First-principles data

Within revPBE, tetragonal terbium(III) phosphate is found to have an a-axis lattice constant of 7.073 angstrom and a lattice parameter c of 6.104 angstrom. As measured, it has a = 6.932, c = 6.061 Å (xenotime, single crystal, single-crystal X-ray diffraction).
alpha-dysprosium was studied in vdW-DF2, where its longitudinal velocity of sound equals 2.97 km/s, its transverse elastic wave velocity equals 1.69 km/s and its ΘD equals 174 K. In experiments on it, the longitudinal speed of sound is 2960 m/s (hcp, 293 K), the transverse speed of sound is 1720 m/s and the Debye temperature is 186 K (low-temperature value).